DFT (r2SCAN) run on L10 AgPd [P4/mmm] finished: density of states N(E) averaged over approximately EF ± 0.4 eV = 0.454 states/eV per atom
SCAN run on HfGa2-type TiAl2 finished: density of states N(E) averaged over approximately EF ± 0.4 eV = 0.413 states/eV per atom
DFT (LDA) run on Ni2Al5 [P6_3/mmc] finished: density of states N(E) averaged over approximately EF ± 0.4 eV = 0.354 states/eV per atom
DFT (PBEsol) run on SbTe2 [P-3m1] finished: density of states N(E) averaged over approximately EF ± 0.4 eV = 0.552 states/eV per atom
GFN1-xTB (tight binding) run on NbWS2Se2 [P-6m2] finished: density of states N(E) averaged over approximately EF ± 0.4 eV = 0.585 states/eV per atom, c11 = 69.23 GPa, c12 = 69.35 GPa, c13 = 21.67 GPa, c33 = 87.85 GPa, c44 = 7.77 GPa
revPBE run on rutile MoO2 [P42/mnm] finished: density of states N(E) averaged over approximately EF ± 0.4 eV = 0.388 states/eV per atom, spin polarization near the Fermi level = 57.27 %, largest single-site spin moment (m_max) = 1.780 μ_B
DFT (LDA) run on cubic ZrN, O replacing N (O_N), 1/16 substitution finished: density of states N(E) averaged over approximately EF ± 0.4 eV = 0.313 states/eV per atom
DFT (PBE) run on TaP [P-6m2], at a (0001) biaxial strain of -1.2% finished: density of states N(E) averaged over approximately EF ± 0.4 eV = 0.172 states/eV per atom
optB88-vdW run on TaNbS4 [P-6m2] (remark: doubtful) finished: density of states N(E) averaged over approximately EF ± 0.4 eV = 0.668 states/eV per atom
LAK run on SnGe4C [P3m1] finished: density of states N(E) averaged over approximately EF ± 0.4 eV = 0.155 states/eV per atom
PBE+D3(BJ) run on Zr2S3Te [P3m1], I substituting for S (site 1 of 3), under +3% of biaxial strain in the (0001) plane (on the ordered crystal's own axes), 1 in 12 (remark: doubtful: the average over energy may be far from the value at the Fermi level itself, and can even change the other way) finished: density of states N(E) averaged over approximately EF ± 0.4 eV = 0.461 states/eV per atom
DFT (r2SCAN) run on fluorite-type ScH2 [Fm-3m], O replacing H (O_H), O doping level: 3.12% finished: density of states N(E) averaged over approximately EF ± 0.4 eV = 0.228 states/eV per atom
DFT (r2SCAN) run on L12 Cu3Au, neutral antisite Au on the Cu sublattice (Au_Cu), 32-atom simulation cell finished: density of states N(E) averaged over approximately EF ± 0.4 eV = 0.279 states/eV per atom
DFT (LDA) run on ZrMoS4 [P-6m2] finished: density of states N(E) averaged over approximately EF ± 0.4 eV = 0.200 states/eV per atom
DFT (PBE) run on G-phase Ti6Ni16Ge7, neutral Ni interstitial (Ni_i), 29-atom simulation cell finished: density of states N(E) averaged over approximately EF ± 0.4 eV = 0.677 states/eV per atom
DFT (r2SCAN) run on NiIr [P4/mmm] finished: density of states N(E) averaged over approximately EF ± 0.4 eV = 1.268 states/eV per atom